Calculated properties

At the DD-r²SCAN level, the W_Hf-Sn_Hf associate in monoclinic HfO₂ in #14 (most stable geometry for each charge state) (remark: its two charges lie on unlike sites or axes; not checked against measurements) shows a transition level above valence band (+1/0) of 3.86 eV, a pressure coefficient of the transition level's height above the valence band (+1/0) of 12 meV/GPa and a pressure coefficient of the transition level's depth below the conduction band (+1/0) of -4 meV/GPa.
According to r²SCAN, a Zn atom (bonded to 4 O; 2.43 Å from the defect) at an O vacancy (charge +2; the missing O was bonded to 1 In and 3 Zn; nearest metals Zn at 2.2 Å, Zn at 2.4 Å, Zn at 2.4 Å, In at 2.6 Å and Zn at 3.1 Å) in amorphous indium-zinc oxide (1:3 In:Zn) (remark: not checked against measurements; a learned potential made the glass; without the cell's charged background, about 0.2 eV higher per unit of positive charge; with the core hole its sign may differ) has an initial-state Zn 1s binding-energy shift (relative to its element's mean in the defect-free film) of 0.50 eV and an initial-state Zn 1s binding-energy shift (relative to the same atom without the defect) of 0.28 eV.
According to ωB97M-V/SMD//B3LYP-D4, the breaking of the W-O bond in a cluster model of WO₃, WO₂(OH)-OWO₂OH, on reaction with F⁻ in the aqueous phase (explicit solvation +1 H₂O, etchant 1 mol·L⁻¹, initial binding of the incoming group at the metal) (remark: this method missed its lab check; includes the metal's uptake of water; the metal may hold too few waters; with so few waters the separated reactants lie too high, so the etchant seems too reactive; forms with a further bridge, which can be much lower, were left out) has an electronic energy of the reactant complex relative to the separated reactants of -118.0 kJ/mol, an electronic energy of the first transition state relative to the separated reactants (W-F forms and H transfer) of -107.0 kJ/mol, an electronic energy of the intermediate relative to the separated reactants (with the bond whole and a new group other than water on the metal) of -166.6 kJ/mol, an electronic energy of the second transition state relative to the separated reactants (W-O forms, W-O breaks and H transfer) of -112.1 kJ/mol and an electronic energy of the product complex relative to the separated reactants of -121.8 kJ/mol.
According to PBEsol on rescaled r²SCAN geometries, an unsupported nanowire of diameter 0.58 nm with its axis along [110], made of Al1 Nb3 in #223 (11 atoms/cell, cell formula Al₃Nb₈, 300 K, I ∥ wire axis) (remark: not checked against measurements; partly reconstructed from the ideal cut; functionals differ widely on its moments; very sensitive to the Fermi level) has a ballistic conductance (Fermi level shifted by -0.2 eV) of 0.919 G₀, a ballistic conductance (Fermi level shifted by -0.1 eV) of 0.553 G₀, a ballistic conductance (Fermi level shifted by +0.1 eV) of 1.21 G₀ and a ballistic conductance (Fermi level shifted by +0.2 eV) of 1.02 G₀.
According to HSE, a Cᵢ center in paratellurite (TeO₂) (remark: a lower state may be missing; the host's gap may be too narrow; this method missed its lab check) has a transition level above valence band (+2/+1) of 2.92 eV and a transition level below conduction band (+2/+1) of 1.28 eV.
According to collision-limit rate theory on PBE0-D3(BJ)//ωB97X-D3(BJ), the gas-phase protolysis Ga(NH2)F2 + NH3 → Ga(NH2)2F + HF (remark: the same calculation in ωB97M-V missed its lab check on rates; no saddle was found, and the real rate may be far lower; the pair may be trapped as a complex) has a log10 of an upper bound on the rate constant in cm³ molecule⁻¹ s⁻¹ (100 °C, high-pressure limit) of -14.6, a log10 of an upper bound on the rate constant in cm³ molecule⁻¹ s⁻¹ (200 °C, high-pressure limit) of -13.3, a log10 of an upper bound on the rate constant in cm³ molecule⁻¹ s⁻¹ (300 °C, high-pressure limit) of -12.4 and a log10 of an upper bound on the rate constant in cm³ molecule⁻¹ s⁻¹ (400 °C, high-pressure limit) of -11.8.
At the G0W0@r²SCAN + r²SCAN relaxation energies level, Pt on Ga's site in luzonite Ga3AlAs4 in P-43m (an ordered alloy) (remark: spin-orbit coupling matters here, and is left out; less sure for a partly filled d or f shell; may be too deep; not converged with the cell's size; not checked against measurements) shows a transition level above valence band (+1/0) of 0.38 eV.
According to optB86b-vdW, a bilayer of H-WSeTe (Se-W-Te from the bottom) on H-WSeTe (Te-W-Se from the bottom) sliding from AbA BaB to AbA CbC stacking (sites lettered from the bottom, anions in capitals) (remark: not checked against measurements) has a lattice constant (fixed at the lone layer's) of 3.410 Å.
At the HSE level, a C_Al center in Al1 In1 P2 in #115 (remark: a charge may not be stable; this method missed its lab check on levels) shows a zero phonon line (hole capture at charge 0) of 1.38 eV, a relaxation energy (hole capture at charge 0) of 0.85 eV, a mean phonon energy (hole capture at charge 0) of 14 meV, a lower bound on the Huang Rhys factor (hole capture at charge 0) of 59.5, a classical barrier to nonradiative capture (hole capture at charge 0) of 0.08 eV and an emission peak if radiative (hole capture at charge 0) of 0.53 eV.
According to HSE06-D3(BJ)//r²SCAN+rVV10, the reaction N-SiHCl2* + H → N-SiCl2* + H2 (hydrogen abstraction by a radical; following N-H* + SiHCl3 → N-SiHCl2* + HCl; the grafted Si is bonded to one NH of the surface) on β-Si₃N₄(0001) with respective NH₂ and NH surface densities of 6.0 and 6.0 nm⁻² (slab area 1.50 nm² per cell) (remark: not checked against measurements; no other adsorption site was searched) has an adsorption energy before reaction (negative if bound) of 0.00 eV.
At the rev-vdW-DF2 level, the band of the C-C stretch of CH bonded to two C and Pt (mixed with the bend of CH bonded to two C and Pt; bend of CH bonded to two C, Ir and Pt; the highest in wavenumber of 3 such; one mode per cell) at the reacting site after the step Pt(MeCp)Me3 → C9H15Pt* + H* (Pt(MeCp)Me3 dissociates at a C-H bond of the ring's methyl) on bare Ir(111) (1.0 nm² cell) (remark: the product may have lower forms) shows a mean length of the stretching bonds of 1.413 Å.
At the level of a mean-field microkinetic model on optB88-vdW//rev-vdW-DF2 (worse than guessing on published processes), CoSi₂ thermal ALD (Co(MeNC(Me)NMe)2 pulse, then SiH₄ pulse, then H₂ pulse) on the Co/Si-terminated (110) face of CoSi₂ (doses: 10 Pa for 2 s then 100 Pa for 10 s then 100 Pa for 10 s, with 5 s purges, Me-amd: N,N'-dimethylacetamidinate) (remark: this model missed its lab check; the model has no sink for the precursor's carbon, so any that stays limits growth) shows a lowest temperature of the ALD window (scanned from 50 to 400 °C) of 275 °C.
According to ωB97X-D3(BJ), the transition state of the gas-phase ligand exchange Ni(dmap)2 + Si2H6 → NiH(dmap) + CH3N(CH3)CH2CH(CH3)OSiH2SiH3 (triplet path, step 2 of 2; dmap: 1-dimethylamino-2-propoxide) has a Ni-O distance (bond that the reaction breaks) of 2.06 Å, a Ni-O Mayer bond order (bond that the reaction breaks) of 0.59, a Si-H distance (bond that the reaction breaks) of 1.63 Å, a Si-H Mayer bond order (bond that the reaction breaks) of 0.62, a Ni-H distance (bond that the reaction forms) of 1.69 Å and a Ni-H Mayer bond order (bond that the reaction forms) of 0.40.
At the collision theory for hard spheres 5 Å across level, the exchange reaction Ta(CH₃)F₄(g) + Al(CH₃)₃(g) → Ta(CH₃)₂F₃(g) + Al(CH₃)₂F(g) (remark: not checked against measurements; no saddle was found, and the real rate may be far lower) shows a log10 of an upper bound on the rate constant in cm³ molecule⁻¹ s⁻¹ (100 °C, high-pressure limit) of -9.5, a log10 of an upper bound on the rate constant in cm³ molecule⁻¹ s⁻¹ (200 °C, high-pressure limit) of -9.5, a log10 of an upper bound on the rate constant in cm³ molecule⁻¹ s⁻¹ (300 °C, high-pressure limit) of -9.4 and a log10 of an upper bound on the rate constant in cm³ molecule⁻¹ s⁻¹ (400 °C, high-pressure limit) of -9.4.
According to LAK on r²SCAN geometries, a Zn atom (bonded to 4 O; 2.58 Å from the defect) at interstitial H (charge +1; as a hydroxyl; nearest metals Zn at 2.4 Å, Zn at 2.5 Å, Zn at 2.6 Å, Zn at 2.6 Å and Ga at 2.8 Å) in amorphous Ga-Zn oxide (Ga:Zn = 1:5) (remark: such values missed their lab check; a learned potential made the glass) has a quadrupole coupling C_Q of ⁶⁷Zn of -17.3 MHz.
According to a mean-field microkinetic model on RPBE//rev-vdW-DF2 (worse than guessing on published processes), thermal ALD of Mo on Mo(321) using MoO₂(acac)2 followed by NH₃ (doses: 10 Pa for 2 s then 100 Pa for 10 s, with 5 s purges, acac: acetylacetonate) (remark: this model missed its lab check; every site acts as a step edge in the model; the precursor already loosens a ligand as it lands; the model has no sink for the precursor's carbon, so any that stays limits growth; saturation is unsure, as dense layers rebuild the surface; no growth of Mo, with solid C favoured; that may be false, as this functional puts deposition too far uphill) has a net Mo growth per cycle (200 °C) of 0.00 atoms/nm².
At the r²SCAN level, a Fᵢ center in Ir1 Si1 in #62 (alternative low-energy site, F coordinated by 1 Si, 1.07 Å from the nearest ideal Si position) (remark: not checked against measurements) shows a relative energy (above r2SCAN's most stable site, which has F next to 1 Si and 1 Ir, host Si displaced off the lattice sites; without zero-point energy) of 0.03 eV.
According to r²SCAN with HSE06 band edges, Ru on Al's site in MgAl2O4 spinel in Fd-3m (remark: such peaks were too low in GaN) has an emission peak if radiative (electron capture at charge +1) of 3.22 eV.
According to r²SCAN on HSE06 geometries, the Na_Mg-N_O associate in periclase (MgO) (charge +1, spin 1/2, about Cs symmetry, nucleus: O with 6 Mg at 2.09 to 2.15 Å, 2.71 Å from the atom with the most spin, mean of 2 alike) (remark: this charge is never the stable one) has a net spin on the atom (in its Voronoi cell) of 0.029 electrons.
According to GGA-PBEsol, the band of the antisymmetric Al-N stretch of NH bonded to three Al (one mode per cell) at the reacting site before the step N-H* + MoO2Cl2 → N-MoO2Cl* + HCl on AlN(101̄0) with NH₂ and H coadsorbed one per site on all first-layer Al and N atoms respectively (supercell cross-section 0.9 nm²) (remark: not checked against measurements; less sure, as it couples to atoms that were held) has an infrared intensity (per cell, field normal to the surface) of 0.4 km/mol.
According to rev-vdW-DF2, TiF₄(ads) → TiF₃(ads) + F(ads) on TiSi₂(111) (C54 phase, Si termination, H precoverage 17.6 nm⁻²) (cell cross-section 1.36 nm^2) (remark: this method missed its lab check on clean surfaces' barriers; the layer has a lower arrangement that the search missed; the surface itself rearranges; the layer rearranges into a higher form than its reference, and a lower one may exist; the search may have missed a lower arrangement of the layer; may include a further rebuilding of the surface) has an energy of the transition state relative to the gas-phase reactant of 0.67 eV and an energy of the transition state less that on the clean surface, both relative to the gas of 0.72 eV.
At the r²SCAN level, polar orthorhombic (Pca21) Hf0.5Zr0.5O2 with Sc on 12.5% of the cation sites and compensating vacancies on 3.12% of the O sites ((001) film at +2% biaxial strain, one quasi-random Hf14Zr14Sc4O62 cell, uniform polarization reversal with the polar and spacer layers swapping roles) (remark: not checked against measurements) shows a switching barrier of 21.7 meV per formula unit, an energy of the reversed state relative to the start, with the dopants left in place of 16.7 meV per formula unit and a spontaneous polarization (half the charge switched along c) of 33.9 μC/cm².
According to r²SCAN+rVV10, a surface Co atom (bonded to 9 Co, and to N and 2 Si of the adsorbate; level with the adsorbate-free surface's top heavy atom) beside intact adsorbed trisilylamine on bare Co(0001) (coverage 1.19 per nm²) (remark: at best metastable, as a reacted form is lower) has a shortest bond length Co-Co of 2.37 Å, a longest bond length Co-Co of 2.53 Å, a bond length Co-N (to the adsorbate) of 2.20 Å and a bond length Co-Si (to the adsorbate) of 2.64 Å.
According to HSE06 on r²SCAN geometries, an O atom (bonded to 4 In at 2.10 to 2.41 Å) in amorphous indium-zinc oxide (5:1 In:Zn) (quenched, defect-free, sample ID 7) (remark: such values missed their lab check; a learned potential made the glass; the sign means little, as η is near 1) has a quadrupole coupling C_Q of ¹⁷O of 3.35 MHz.